{"formula": "Pt4Se3SO16", "sg": "No. 44", "xc": "HSE06", "density ρ [g cm⁻³]": 7.604, "avg. NN distance r_NN [Å]": 1.817, "a-axis length [Å]": 6.495, "unit cell dimension b [Å]": 12.66, "c-axis lattice parameter [Å]": 6.933, "mean bond length at the Se site for 2-fold coordination [Å]": 1.680}
{"formula": "InNaSeTe", "sg": "No. 9", "case": "Sb_Te defect, 1 in 8", "xc": "r2SCAN", "remark": "doubtful: it includes the strain energy of another functional's geometry", "energy of substitution [eV]": 1.7}
{"formula": "Hf2Y2N3", "sg": "No. 12", "case": "(010) slab, 5.0 Å film", "xc": "HISS", "work function Φ [eV]": 2.9}
{"formula": "BaCaNi4Ge2", "sg": "P-6m2", "case": "(11-20) surface, 10.2 Å film", "xc": "HSE12s", "computed energy band gap [eV]": 0.0}
{"formula": "IrFe2", "sg": "No. 12", "case": "(110) slab, 5.3 Å film", "xc": "PBEsol", "work function Φ [eV]": 4.7}
{"formula": "Ga4B3As7", "sg": "No. 8", "case": "neutral V_Ga defect (site 1 of 4), 42-atom cell, from the pure elements", "xc": "PBEsol", "remark": "doubtful", "E_f [eV]": 1.3}
{"formula": "CaHBr2", "sg": "No. 2", "case": "Cl_Br defect (site 2 of 2), 1 in 16", "xc": "DD-PBE0", "computed widest DOS gap near the Fermi level E_F [eV]": 8.768, "computed gap between the highest occupied and lowest unoccupied levels [eV]": 8.768}
{"formula": "Mo3TiTe8", "sg": "No. 25", "case": "Sb_Te defect (site 3 of 4), 1 in 16", "xc": "rVV10", "energy of substitution [eV]": 1.1}
{"formula": "hafnium trisulfide", "sg": "No. 11", "case": "Te_Hf defect, 25% Te", "xc": "HSE06+D3", "remark": "doubtful: the cells may differ in a second way, such as a distortion that only some of them made, so their differences needn't come from the stated change", "computed widest DOS gap near the Fermi level E_F [eV]": 1.726, "computed gap between the highest occupied and lowest unoccupied levels [eV]": 1.726, "measured": "undoped HfS3 (ZrSe3 type, P21/m): optical gap = 1.95 eV (diffuse reflectance spectroscopy)"}
{"formula": "ZnHf2", "sg": "No. 139", "case": "(100) slab, 11.2 Å film", "xc": "OFR2", "remark": "doubtful: it includes the strain energy of another functional's geometry", "E_surf [J/m²]": 2.1}
{"formula": "Al4Cu2Ag", "sg": "No. 166", "xc": "PBEsol", "electronic DOS in a window of about ±0.4 eV centered on the Fermi energy [states/eV per atom]": 0.292}
{"formula": "PtFr2I6", "case": "(111)-oriented slab, about 13 Å thick (on the ordered crystal's own axes), with Rb for the outermost Fr", "xc": "HSE12", "computed energy band gap [eV]": 1.8}
{"formula": "SnZnMg2Se4", "sg": "No. 121", "xc": "PET-OMAD-S (machine-learned potential)", "mean atomic volume [Å³/atom]": 27}
{"formula": "Os2NpSi2", "sg": "No. 139", "xc": "LDA", "total magnetic moment per atom [μB per atom]": 0.6}
{"formula": "calcium nitride fluoride", "sg": "No. 227", "case": "(001) slab, 9.9 Å film", "xc": "r2SCAN+D3(BJ)", "E_vac − E_VBM [eV]": 2.9}
{"formula": "CoY2MgO6", "sg": "No. 148", "xc": "r2SCAN-L", "computed energy band gap [eV]": 0.3}
{"formula": "Zn4Cu4Hf", "sg": "No. 139", "case": "(100) slab, 8.4 Å film", "xc": "HSE06", "remark": "doubtful", "electronic DOS in a window of about ±0.2 eV centered on the Fermi energy [states/eV per atom]": 0.215}
{"formula": "Sn2Pb2S3Se", "sg": "No. 166", "case": "Tl_Pb defect, 1 in 8", "xc": "HSE06", "computed gap between the highest occupied and lowest unoccupied levels [eV]": 0.000}
{"formula": "AgAu5Pd6", "sg": "No. 10", "case": "(001) slab, 13.7 Å film", "xc": "r2SCAN", "electronic DOS in a window of about ±0.2 eV centered on the Fermi energy [states/eV per atom]": 0.636}
{"formula": "In2Ti5", "sg": "No. 12", "case": "Ga_In defect, 1 in 8", "xc": "GAM", "remark": "doubtful: it includes the strain energy of another functional's geometry", "energy of substitution [eV]": -0.9}
{"formula": "ScAs3S6", "sg": "No. 11", "case": "P_S defect (site 2 of 6), 1 in 24", "xc": "rVV10", "energy of substitution [eV]": 1.5}
{"formula": "GaFe6Si", "sg": "No. 123", "case": "Os_Fe defect (site 2 of 3), 16.7% Os", "xc": "r2SCAN", "electronic DOS in a window of about ±0.4 eV centered on the Fermi energy [states/eV per atom]": 0.716, "spin polarisation in the vicinity of the Fermi level [%]": -35.38, "total spin magnetic moment of the cell [μ_B]": 12.8, "maximum spin magnetic moment on a single atom [μ_B]": 2.615}
{"formula": "ZrMg2O4", "sg": "No. 12", "xc": "PBEsol", "computed energy band gap [eV]": 3.9}
{"formula": "Ga2Rh3Ca", "sg": "No. 191", "case": "neutral V_Ga defect, 36-atom cell, from the pure elements", "xc": "r2SCAN+D3(BJ)-ATM", "E_f [eV]": 3.1}